Calculations on FeCu [P4/mmm] with MACE-MPA-0 (machine-learned potential) yield a stiffness matrix element C44 of 97.54 GPa, a Poisson's ratio (Hill) of 0.339, a polycrystalline longitudinal elastic wave velocity v<sub>l</sub> of 5.162 km s⁻¹, a polycrystalline shear wave velocity of 2.550 km s⁻¹ and an elastic Debye temperature θ<sub>D</sub> of 372.6 K.

With PET-MAD-S 1.6+D3(BJ) (machine-learned potential), we obtain for ZnGeBr6 [R3] a stiffness matrix element C44 of 5.01 GPa and a Poisson's ratio (Hill) of 0.272.

Calculations on ZnSiN2 [P3m1] with MACE-MPA-0 (machine-learned potential) yield a stiffness matrix element C44 of 63.25 GPa, a Poisson's ratio (Hill) of 0.276, a polycrystalline longitudinal elastic wave velocity v<sub>l</sub> of 7.784 km s⁻¹, a polycrystalline shear wave velocity of 4.331 km s⁻¹ and an elastic Debye temperature θ<sub>D</sub> of 648.5 K.

With SevenNet-0 (machine-learned potential), we obtain for tetragonal Zn<sub>4</sub>ZrP<sub>2</sub>As<sub>2</sub> [P4/mmm] a stiffness matrix element C44 of 16.58 GPa.

Calculations on rhombohedral In<sub>5</sub>P<sub>4</sub>As [R3m] with MACE-MPA-0 (machine-learned potential) yield a stiffness matrix element C44 of 23.09 GPa, a Poisson's ratio (Hill) of 0.321, an empirical Vickers hardness estimate of 4.027 GPa, a polycrystalline longitudinal elastic wave velocity v<sub>l</sub> of 4.630 km s⁻¹, a polycrystalline shear wave velocity of 2.380 km s⁻¹ and an elastic Debye temperature θ<sub>D</sub> of 263.7 K.

Calculations on rhombohedral Ge<sub>3</sub>Sn<sub>3</sub>N<sub>8</sub> [R-3m] with PET-OMAD-S (machine-learned potential) yield a stiffness matrix element C44 of 112.6 GPa, a highest phonon frequency at q = 0 for the cell used in the calculation of 787.1 cm-1, a Poisson's ratio (Hill) of 0.249, an empirical Vickers hardness estimate of 18.25 GPa, a polycrystalline longitudinal elastic wave velocity v<sub>l</sub> of 7.176 km s⁻¹ and a polycrystalline shear wave velocity of 4.146 km s⁻¹.

Calculations on Fe2CoPd [P4/mmm] with EAM (force field) yield a stiffness matrix element C44 of 98.42 GPa.

Calculations on tetragonal Fe<sub>2</sub>CoNi [I-4m2] with MACE-MPA-0 (machine-learned potential) yield a stiffness matrix element C44 of 112.5 GPa and a Poisson's ratio (Hill) of 0.389.